Calculated properties

* Ba₂SrIn₂O₆(001) (No. 139): r2SCAN meta-GGA IP 4.14 eV
* Nb₂BC (No. 63): r²SCAN+rVV10 ΔE_f -0.75 eV per atom
* Zr₂TcSi₂(111) (No. 127): r2SCAN meta-GGA surface energy γ 2.17 J/m2
* zincblende mercuric selenide(100) (No. 216): r²SCAN+rVV10 surface energy γ 0.25 J/m2
* 9R-barium ruthenium trioxide(101̄0): r2SCAN meta-GGA surface energy γ 0.98 J/m2
* Mn₂FeCo (No. 216): r2SCAN meta-GGA K_0 122 GPa
* BaP₁₀(011) (No. 36): r2SCAN meta-GGA (remark: may be polar) surface energy γ 0.42 J/m2
* CaTi4Rh5 (P4/mmm): r2SCAN meta-GGA shear modulus μ 47 GPa, modulus of elasticity 128 GPa
* CaCu4P3 (P4/mmm): r2SCAN meta-GGA ΔE_f -0.47 eV per atom
* Eu₃CdO (No. 221): r2SCAN meta-GGA theoretical density 7.57 g cm⁻³, ΔE vs. competing phases 2 meV atom⁻¹, cohesive energy (E_coh) 3.46 eV per atom, electronic density of states at the Fermi level N(E_F) 1.24 per eV per atom
* gamma-nickel: r2SCAN meta-GGA highest magnetic moment on any atom 0.81 μ_B, saturation magnetisation μ_0M_s 0.82 T, Fermi-level spin polarization magnitude 76 %; vs lab value: ordered moment 0.6 μB (fcc, for Ni, 0 K, neutron diffraction), saturation magnetisation 0.609 T (300 K)
* SrZnPF (No. 129): r²SCAN+rVV10 net magnetization 0.00 Bohr magnetons per atom
* NbMn2 (P63/mmc), no spin: r2SCAN meta-GGA theoretical density 8.69 g cm⁻³, cohesive energy (E_coh) 4.14 eV per atom, electronic density of states at the Fermi level N(E_F) 1.526 per eV per atom
* zircon-type lutetium vanadate(100): band alignment (HSE06, as a correction to r²SCAN) conduction-band discontinuity ΔE_C relative to cubic SiC at the HSE06 level 0.10 eV, HSE06 hole injection barrier from cubic SiC 2.26 eV, minimum band offset relative to cubic SiC at the most stable surface (HSE06) 0.10 eV
* Nb₁₈Ga₁₁Sn (No. 5), single tin impurity atom: r2SCAN meta-GGA impurity solution enthalpy 0.06 eV, solute misfit volume ΔV 7.8 Å^3, solute-vacancy binding energy 0.62 eV
* Ruddlesden–Popper Ba₃Zr₂O₇: HSE06 hybrid DFT calculated E_g (direct) 4.87 eV, calculated fundamental gap including spin–orbit effects 4.71 eV, theoretical density 6.13 g cm⁻³, ΔE vs. competing phases -1 meV atom⁻¹
* LiNi6Ga6 (P6/mmm): r2SCAN meta-GGA theoretical density 7.66 g cm⁻³, ΔE vs. competing phases 10 meV atom⁻¹, cohesive energy (E_coh) 3.97 eV per atom, electronic density of states at the Fermi level N(E_F) 0.43 per eV per atom
* Cs₂Li₂HfSe₄ (No. 21): G0W0 with spin-orbit coupling calculated energy band gap 4.37 eV
* rhombohedral germanium monotelluride: r²SCAN+rVV10 lowest E_f (antisite pair) 1.26 eV
* Ni₃Si (trinickel silicide) (No. 82), (100)-oriented surface, without spin polarization: r2SCAN meta-GGA surface energy γ 2.25 J/m2
* Sc₅Sb₄Te(010) (No. 71): BEEF-vdW, on RPBE's structures ΔE_ads of O* (DFT, BEEF-vdW) -0.47 eV
* Ag₈Al₇HfTe₁₆ (No. 82): GGA-PBEsol (remark: the magnetic order is undecided) net magnetization 0.03 Bohr magnetons per atom
* MgPtO3 (R-3): G0W0 from r²SCAN calculated difference between the direct and fundamental G0W0 band gaps without excitonic effects 0.11 eV
* La₈In₂₃ (No. 123), without spin polarization: r2SCAN meta-GGA ΔE_f -0.57 eV per atom
* Zn₂O(SO₄) (No. 12), (001)-oriented surface: r²SCAN+rVV10 surface energy γ 0.58 J/m2
* SnTe (tin monotelluride) (No. 63): optB86b-vdW net magnetization 0.00 Bohr magnetons per atom
* ScMoO₄ (No. 13): r2SCAN meta-GGA weighted surface energy of the Wulff shape 0.96 J/m2, relative area of the most exposed facet family in the Wulff construction 32 %, elongation of the equilibrium crystal habit 1.186, formation energy of a 5 nm nanoparticle -2.714 eV per atom
* TmSc(BO₃)₂ (No. 148): r2SCAN meta-GGA ΔE_f -3.34 eV per atom
* NaGaP (C2/m): r²SCAN+rVV10 shallow-donor binding energy in the hydrogenic effective-mass approximation 17.8 meV, hydrogenic donor radius 27.5 Å, effective static dielectric constant seen by a point charge 14.4
* SrP (P-62m): an optimally tuned hybrid (PBE-based, with a spin-orbit correction) calculated direct–fundamental bandgap difference (optimally tuned hybrid functional) 0.75 eV
* MgCoNi (No. 63): r2SCAN meta-GGA highest magnetic moment on any atom 1.84 μ_B, saturation magnetisation μ_0M_s 0.62 T, Fermi-level spin polarization magnitude 45 %, energy by which FM order is favored over the best competing order 11 meV per magnetic atom
* Cu₂GeO₃ (No. 9): HSE06 hybrid DFT atomic volume 12.9 Å^3/atom